Q: What does PBEsol on HSE06 geometries give for a Ge–Li defect pair (Ge(Ga)–Li(Ga)) in GaN (charge +1, spin 1, about C1 symmetry, nucleus: Ga with 4 N at 1.93 to 1.95 Å, 3.88 Å from the atom with the most spin)?
A: The quadrupole coupling eQVzz/h of ⁶⁹Ga is 9.62 MHz and the net spin on the atom (in its Voronoi cell) is 0.000 electrons.

Q: What does HSE give for Ag on Ga's site in beta-Ga2O3 (space group C2/m) (charge +1, spin 1/2, on the Ga site with 6 O at a mean 2.00 Å, about C1 symmetry, nucleus: Ga with 4 O at 1.83 to 1.85 Å, 1.85 Å from the atom with the most spin)?
A: The quadrupole coupling eQVzz/h of ⁶⁹Ga is 12.9 MHz, the field-gradient asymmetry η is 0.47, the net spin on the atom (in its Voronoi cell) is 0.001 electrons, the net s spin on the atom (in its PAW sphere) is -0.002 electrons, the net p spin on the atom (in its PAW sphere) is -0.002 electrons and the net d spin on the atom (in its PAW sphere) is 0.004 electrons.